Calculated properties

crystal  symmetry  theory  remark  magnetization M [μB/atom]
NaLaMg4Zn12N12  No. 149  r2SCANh  -  0.00
Al2O3  Pbcn  DFT-r2SCAN  -  0.00
TlCoRhO4  Pmmn  DFT-r2SCAN  the magnetic order is undecided  0.00
TiRh6Be5  No. 65  DFT-r2SCAN  -  0.00
BaSnAs2  No. 140  r2SCAN+rVV10  -  0.00
CuP2O6  C2/c  r2SCAN+U+rVV10  -  0.00
YPaO4  No. 227  DFT-r2SCAN  -  0.00
Zr3TeO8  No. 14  DFT-r2SCAN  -  0.00
bismuth oxide  No. 86  DFT-r2SCAN  -  0.00
La2ScZrN4  No. 74  DFT-r2SCAN  -  0.00
W3Te2Se4  Cm  DFT-r2SCAN  -  0.00
TiV2Au2C2  No. 166  DFT-r2SCAN  -  0.00
Co2Ni5Ga4Sb4  No. 160  r2SCAN+rVV10  -  0.00
SrZr2RuSb  P4/nmm  DFT-r2SCAN  -  0.00
La6Cu7GaO14  R-3  r2SCANh  -  0.00
Y3SbSe3  I4132  r2SCAN+rVV10  -  0.00